DFT (r2SCAN) predicts that Ga2InLuO6 [P-1, triclinic] has a calculated least direct gap of 2.80 eV. linear response in PBEsol gives ZnBaNa2 [P4mm, tetragonal] an electron-phonon coupling λ of 0.22. r2SCAN+rVV10 gives Na3NXe [Pm-3m, cubic] a density of 3.08 g/cm³, an energy above competing phases of 316 meV/atom and a cohesive energy of 1.42 eV/atom. DFT (r2SCAN) predicts that CuY2Si3 [Imm2, orthorhombic] has a net magnetic moment of 0.00 μB per atom.